Computed values

cubic ScLi4Sn (F-43m, #216) / LDA / electronic density of states near the Fermi level (within about 0.2 eV): 0.858 states/eV per atom
monoclinic Co2NiPd (P21/m, #11) / vdW-DF-C09 / electronic density of states near the Fermi level (within about 0.2 eV): 1.132 states/eV per atom / DOS spin polarization near EF: -73.80 % / maximum local spin moment: 1.721 μB
tetragonal FePdAs (P4/nmm, #129), at the lattice parameters of FePdP / GGA-PBEsol / electronic density of states near the Fermi level (within about 0.2 eV): 0.999 states/eV per atom / DOS spin polarization near EF: -75.96 % / maximum local spin moment: 0.886 μB
orthorhombic PtNO2F6 (Cmmm, #65), +0.8% uniaxial strain parallel to [010] / r2SCAN+D3(BJ) / electronic density of states near the Fermi level (within about 0.2 eV): 0.550 states/eV per atom / DOS spin polarization near EF: -94.52 % / maximum local spin moment: 0.478 μB / strain energy per atom: 0.033 meV/atom / uniaxial stress (+ tensile, − compressive): 0.302 GPa
hexagonal Ti3Co3GeSi2 (P-6, #174) / r²SCAN / electronic density of states near the Fermi level (within about 0.2 eV): 0.681 states/eV per atom
rhombohedral Y3O (R-3c, #167) / rMGGAC / electronic density of states near the Fermi level (within about 0.2 eV): 0.979 states/eV per atom
hexagonal SrAlGe (P-6m2, #187) / LDA+SOC / electronic density of states near the Fermi level (within about 0.2 eV): 0.416 states/eV per atom / average Fermi velocity: 5.924 10⁵ m/s
cubic PdGa (Pm-3m, #221) / rSCAN / electronic density of states near the Fermi level (within about 0.2 eV): 0.321 states/eV per atom / average Fermi velocity: 9.261 10⁵ m/s